DFT results

Formula, Space group, Method, Remark, Weiss temperature θ_W [K]
BrMnSbSe2, Pnma, r²SCAN, -, -113
Mn, P4132, r²SCAN, -, -2230
CoLa2Sn4, Amm2, r²SCAN, -, -67
FrIrO6Te, Imma, r²SCAN, "With all its spins parallel, the crystal lies 35 meV per spin above this order in r2SCAN, which is far more than in the model. So its spins don't follow the model, and none of these values can be relied on", 16